| formula | space group | case | theory | remark | result |
|---|---|---|---|---|---|
| Fr8Pd4SbAs3 | #44 | - | GGA-PBEsol | - | density of states within about 0.4 eV of the Fermi energy 0.598 states/eV per atom; ΔE_mix vs. Amm2 Fr2PdAs and Amm2 Fr2PdSb -6.343 meV per atom |
| Au3TaSe2S2 | Cmm2 | - | EV93 | - | electron effective mass m* 0.25 m₀ |
| AsP5 | - | nanosheet | GGA-PBEsol | doubtful | ionization potential (IP) 4.91 eV |
| MnZrS3 | #11 | - | r²SCAN | - | average volume per atom 18.9 Å³/atom |
| GeSb2Se4 | R3m | - | r²SCAN+rVV10 | - | average volume per atom 25.9 Å³/atom |
| MgSnF6 | #148 | (11-20)-oriented surface, 5.3 Å film | r²SCAN | doubtful: the cells may differ in a second way, such as a distortion that only some of them made, so their differences needn't come from the stated change | calculated band gap 6.12 eV |
| Ba3Sr2In4 | #164 | - | GGA-PBEsol | - | density of states within about 0.4 eV of the Fermi energy 0.741 states/eV per atom |
| TaCo2Al | #225 | Sr substituting for Ta (Sr_Ta), 1 in 8 | PBEsol+DMFT | - | maximum dynamically screened moment of a d shell in the paramagnetic state 0.539 Bohr magnetons; largest equal-time local magnetic moment of any d shell 1.469 Bohr magnetons |
| Ta2W4Mo | Cm | neutral Ta-on-W antisite (site 1 of 4), 28-atom cell, from the pure elements | HSE | doubtful: it includes the strain energy of another functional's geometry | formation enthalpy -0.11 eV |
| MgPb2SnSe4 | #12 | - | GGA-PBEsol | - | Hill shear modulus 28.40 GPa; VRH Young's modulus 72.76 GPa; Voigt-Reuss-Hill Poisson ratio ν_VRH 0.281; longitudinal wave velocity of the polycrystalline aggregate 3.653 km/s; transverse elastic wave velocity in the polycrystal 2.016 km/s |
| Sr5Ag2Zn | #69 | Y substituting for Sr (Y_Sr) (9-fold site), 1 in 20 | optB88-vdW | doubtful: it includes the strain energy of another functional's geometry | substitution energy E_sub 0.56 eV |
| In5GaAs2Sb4 | #5 | (100)-oriented surface, 6.7 Å film | r²SCAN+D3(BJ)-ATM | - | calculated direct gap E_g,dir 0.601 eV |
| In2Ga2AsSb3 | #156 | Se substituting for As (Se_As), 1 in 4 | GGA-PBEsol | doubtful | cell spin magnetic moment 0.443 Bohr magnetons; largest atomic spin magnetic moment 0.039 Bohr magnetons |
| PtS2 | #166 | nanosheet, 1 layer | HSEsol | - | ionization potential (IP) 7.01 eV |
| 3R-LaCuO2 | - | Eu substituting for La (Eu_La), 1 in 8 | HSE | - | substitution energy E_sub 1.50 eV |
| Pd3Ag7 | #2 | Pt substituting for Ag (Pt_Ag) (site 3 of 4), 1 in 21 | HSE | doubtful: it includes the strain energy of another functional's geometry | substitution energy E_sub 0.11 eV |
| LiPtPd2 | #65 | - | r²SCAN | - | density of states within about 0.4 eV of the Fermi energy 0.712 states/eV per atom; Hill shear modulus 58.32 GPa; VRH Young's modulus 155.6 GPa; Voigt-Reuss-Hill Poisson ratio ν_VRH 0.334; longitudinal wave velocity of the polycrystalline aggregate 4.395 km/s; transverse elastic wave velocity in the polycrystal 2.194 km/s |
| Mg2La2N2SO | Pm | - | GGA-PBEsol | - | direction-averaged hole mass m_h (harmonic mean) 1.474 m₀ |
| Y8BiTe4Se3 | #166 | - | BEEF-vdW | - | density of states within about 0.4 eV of the Fermi energy 0.487 states/eV per atom |
| β-MgMoO4 | - | In substituting for Mo (In_Mo) (site 1 of 2), 1 in 4 | GGA-PBEsol | - | substitution energy E_sub 9.40 eV |
| LaIrSbO | #129 | neutral Ir on the La site (Ir_La), 32-atom cell | HSE | - | density of states within about 0.4 eV of the Fermi energy 0.198 states/eV per atom |
| MgCo4Ge6 | I-42m | (001) surface, 12.9 Å film | r²SCAN | - | density of states within about 0.2 eV of the Fermi energy 0.364 states/eV per atom |
| InSbSe3 | #156 | nanosheet, 2 layers | r²SCAN+D3(BJ)-ATM | - | cleaving energy 0.28 J/m2 |
| Ta2Sn3SSe9 | #1 | neutral Se vacancy defect (Vac_Se) (site 5 of 9), 30-atom cell | r²SCAN+D3(BJ) | doubtful: the result may have an error that comes from the set-up or the analysis | average displacement of first-nearest-neighbor atoms away from the defect site 0.651 Å |